(N_O + H) near the a-SiO2/a-InGaZnO4 interface (model 2), distance from interface 1 into the amorphous InGaZnO4: 6.4 Å; hybrid DFT (HSE06) (remark: one site in one model; its depth differs with its charge; this method missed its lab check); isotropic N-14 hyperfine coupling of the atom with the most spin (charge state +5): 44.3 MHz